Simulation summary

We ran transition-state theory on r2SCAN+rVV10 on Ru/Cu(110) (single adatom, 3% biaxial tensile strain) (remark: not checked against measurements; the adatom is metastable, as it's lower once it enters or rearranges the surface) and found that its Γ_hop per path in the easiest direction at 25 °C is 89000 s⁻¹, its Γ_hop per path in the easiest direction at 100 °C is 2.8e+06 s⁻¹, its Γ_hop per path in the easiest direction at 250 °C is 1.4e+08 s⁻¹ and its Γ_hop per path in the easiest direction at 400 °C is 1.2e+09 s⁻¹.
When a single Mo atom adsorbed on clean orthorhombic NiSi(010) (Pnma axes, b shortest) is calculated with transition-state theory on RPBE with r2SCAN+rVV10's prefactor (remark: the same calculation in r2SCAN+rVV10 missed its lab check on barriers; the thin slab distorts; the surface is metastable, as it has a lower form), the Γ_hop per path in the easiest direction at 25 °C is 1.8e-18 s⁻¹, the Γ_hop per path in the easiest direction at 100 °C is 2.6e-12 s⁻¹, the Γ_hop per path in the easiest direction at 250 °C is 2.7e-05 s⁻¹ and the Γ_hop per path in the easiest direction at 400 °C is 0.21 s⁻¹.
When a single Cu adatom on Rh(111) with a quarter monolayer of S is calculated with transition-state theory on r2SCAN+rVV10 with PBEsol's prefactor (remark: not checked against measurements; the program warned about an electronic state; the slab's magnetism may be an artefact; the added element's arrangement is assumed), the Γ_hop per path in the easiest direction at 25 °C is 2.6e+07 s⁻¹, the Γ_hop per path in the easiest direction at 100 °C is 2.3e+08 s⁻¹, the Γ_hop per path in the easiest direction at 250 °C is 2.8e+09 s⁻¹ and the Γ_hop per path in the easiest direction at 400 °C is 1.1e+10 s⁻¹.
When Ni/Mo(110) (single adatom) is calculated with transition-state theory on PBEsol with r2SCAN+rVV10's prefactor (remark: the same calculation in r2SCAN+rVV10 missed its lab check on barriers), the Γ_hop per path in the easiest direction at 25 °C is 47000 s⁻¹, the Γ_hop per path in the easiest direction at 100 °C is 1.5e+06 s⁻¹, the Γ_hop per path in the easiest direction at 250 °C is 7.8e+07 s⁻¹ and the Γ_hop per path in the easiest direction at 400 °C is 6.9e+08 s⁻¹.